Computed values

PBE run on ordered W0.25Mo0.75N (Fdd2) finished: formation energy = -0.34 eV per atom